Simulation summary

Crystal  Theory  Remark  Result  experimental value
C2/m As2Te3(201) on C2/m In2Si2O7(110)  r²SCAN+rVV10 with HSE06 band edges  -  valence offset (film less substrate) 3.03 eV; conduction offset (film less substrate) -1.09 eV  -
LiTaO$_3$(11-20) [R3c] with a Sr$_4$P$_2$O(101) [I4/mmm] overlayer  r²SCAN+rVV10 with HSE06 band edges  -  valence offset (film less substrate) 3.57 eV; conduction offset (film less substrate) 0.23 eV  -
ZnTe(100) [F-43m] with a GaSb(100) [F-43m] overlayer, fit 2  DFT-HSE06  -  valence offset (film less substrate) 0.51 eV  the interface of GaSb with ZnTe: valence band offset = 0.34 eV (GaSb's edge is the higher, (110) face, crystalline ZnTe on GaSb(110), photoemission)
SiC(110) [F-43m] with a CsO(011) [Immm] overlayer  r²SCAN+rVV10 with HSE06 band edges  -  valence offset (film less substrate) 1.12 eV; conduction offset (film less substrate) 2.13 eV  -
SnS$_2$(0001) [P-3m1] with a PbSe(100) [Fm-3m] overlayer  r²SCAN+rVV10 with HSE06 band edges  -  valence offset (film less substrate) 2.21 eV  -
CuInSe$_2$(101) [I-42d] with a MgGeAs$_2$(101) [I-42d] overlayer, fit 2  DFT-HSE06  this method missed its lab check  valence offset (film less substrate) 0.39 eV; conduction offset (film less substrate) 1.18 eV  -
KF(100) [Fm-3m] with an OsP$_2$(101) [Pnnm] overlayer  r²SCAN+rVV10 with HSE06 band edges  -  valence offset (film less substrate) 3.86 eV; conduction offset (film less substrate) -3.16 eV  -
F-43m InP(110) on I-42d CdSnP2(110)  r²SCAN+rVV10 with HSE06 band edges  not checked against measurements  valence offset (film less substrate) -0.04 eV; conduction offset (film less substrate) 0.15 eV  -
AgGaS$_2$(101) [I-42d] with a TiNiSn(100) [F-43m] overlayer  r²SCAN+rVV10 with HSE06 band edges  -  valence offset (film less substrate) 0.84 eV; conduction offset (film less substrate) -0.84 eV  -
LuNbO$_4$(010) [C2/c] with a Bi$_2$O$_3$(010) [P2$_1$/c] overlayer  r²SCAN+rVV10 with HSE06 band edges  -  valence offset (film less substrate) 2.33 eV  -
P-4m2 InGaAs2(112) [zincblende (110)] on F-43m AlAs(110)  DFT-HSE06  not checked against measurements  valence offset (film less substrate) 0.66 eV; conduction offset (film less substrate) -0.73 eV  -
InGaAs$_2$(112) [P-4m2] [zincblende (110)] with a GaSb(110) [F-43m] overlayer, fit 2  DFT-HSE06  not checked against measurements  valence offset (film less substrate) 0.60 eV; conduction offset (film less substrate) 0.66 eV  -
InAs(111)A [F-43m] with an Al$_5$C$_3$N(0001) [P6$_3$/mmc] overlayer  r²SCAN+rVV10 with HSE06 band edges  -  valence offset (film less substrate) -0.76 eV; conduction offset (film less substrate) 1.25 eV  -
Sr$_2$Ta$_2$O$_7$(010) [Cmcm] with a CoCr$_2$O$_4$(110) [Fd-3m] overlayer  r²SCAN+rVV10 with HSE06 band edges  -  valence offset (film less substrate) 2.24 eV; conduction offset (film less substrate) 1.73 eV  -
R-3 MgPSe3(0001) on P63mc InN(11-20)  r²SCAN+rVV10 with HSE06 band edges  -  valence offset (film less substrate) -1.02 eV; conduction offset (film less substrate) 1.30 eV  -
Si$_3$Ge(112) [P-4m2] [diamond structure (110)] with a CuAlS$_2$(110) [I-42d] overlayer  DFT-HSE06  not checked against measurements  valence offset (film less substrate) -1.38 eV; conduction offset (film less substrate) 0.91 eV  -